First-principles data

As₂Ta [C2/m], (1 0 0) surface plane, 16.2 Å thick layer by r²SCAN → nearest-neighbor distance averaged over all atoms 2.603 Å, film thickness (nucleus to nucleus) 14.87 Å, closest atom–atom distance 2.449 Å
Co4GeSi3 [R3], Ni substituting for Co (next to 6 Co, 1 Ge and 6 Si), 1 in 16 by PBEsol → substitution energy 0.09 eV
β-Ga₂O₃, (1 0 0) surface plane, 11.8 Å thick layer by LDA → ionization potential 7.31 eV
BaHfTe3 [Pnma], (100) surface, 4.0 Å film by PBEsol → electron affinity χ 4.36 eV
N₂TaZr [C2/m] by PBEsol → wavenumber of the lowest-lying optical phonon at the Brillouin zone centre (negative if imaginary) 125.5 cm⁻¹
GeMgO₃ [C2/m], neutral oxygen vacancy (V_O) (next to 3 Ge and 1 Mg), simulation box of 30 atoms by PBEsol → mean outward relaxation of the nearest neighbours around the defect -0.067 Å, largest atomic shift in the host crystal 1.147 Å
AgAl [R3̄m], (112̄0) surface plane, 7.4 Å thick layer by PBE → nearest-neighbor distance averaged over all atoms 2.755 Å, film thickness (nucleus to nucleus) 5.965 Å, closest atom–atom distance 2.701 Å
AlBN2 [Pmc21], (010) surface, 15.0 Å film by PBEsol → surface energy per unit area 2.92 J/m2
FeGa₇Se₈ [Cm], pair arrangement: intermediate by optB88-vdW (remark: doubtful: it includes the strain energy of another functional's geometry) → defect pairing energy (negative when pairing is favourable) 0.013 eV
Mo₂NbTa₂W [Cmm2] by r²SCAN → density of electronic states g(E) within roughly 0.4 eV on either side of the Fermi level 0.674 states/eV per atom
PSn [I4mm], (1 0 0) surface plane, 7.6 Å thick layer by PBEsol → work function 4.65 eV
Ga2AlSb3 [I-4m2], under -1% of biaxial strain in the (001) plane by rev-vdW-DF2 → computed largest energy gap near the Fermi level 0.303 eV, computed E_gap (HOMO-LUMO) 0.303 eV
S₂Sn [I4̄2d], (1 1 0) surface plane, 7.6 Å thick layer by PBE → ionization potential 6.05 eV; vs observed: S2Sn (P-3m1): ionisation energy 6.44 eV (single crystal, 300 K, slight surface contamination, possible band bending, XPS)
CdNiSe₂ [R3m], (112̄0) surface plane, 8.2 Å thick layer by PBE → computed bandgap 0.00 eV
PbSe [Cmcm], 2D sheet, number of layers: 2 by HSE06@PBE → electron affinity χ 3.23 eV; vs observed: PbSe (Fm-3m): electron affinity 4.2 eV
BiSb [R3m], neutral antimony antisite on the bismuth site (Sb_Bi), in the bismuth-rich limit, using a cell of 32 atoms by PBEsol → E_f 0.03 eV
Y2CaSe4 [Fd-3m] by r²SCAN → average volume per atom 30.7 Å³ per atom
Ge₂LaPd₂ [I4/mmm], gallium on the germanium site (Ga_Ge), 25% Ga-doped by RPBE → density of electronic states g(E) within roughly 0.4 eV on either side of the Fermi level 0.626 states/eV per atom
ordered Cs₀.₅Na₁.₅O [C2/m], (1 0 0) surface plane, 20.1 Å thick layer by PBEsol → electron affinity χ 1.49 eV
GeHfO₄ [Cmmm], (1 0 0) surface plane, 6.5 Å thick layer by HSE06@PBE → computed bandgap 3.15 eV
BGa₂P₂Sb [P1] by r²SCAN (remark: doubtful: it includes the strain energy of another functional's geometry) → formation energy per atom -0.18 eV per atom
HfS₄Sn [Imma], (1 1 0) surface plane, 5.2 Å thick layer by PBE0@PBE → computed bandgap 2.96 eV
SiTi [Cmmm], (1 0 0) surface plane, 7.2 Å thick layer by PBE → density of electronic states g(E) within roughly 0.2 eV on either side of the Fermi level 0.711 states/eV per atom
ordered Ge₀.₂₅Si₀.₇₅O₂ [Cmmm], neutral oxygen vacancy (V_O) (site 2 of 3), 24-atom cell, μ_i = μ_i(pure element) by RPBE (remark: doubtful: it includes the strain energy of another functional's geometry) → E_f 4.38 eV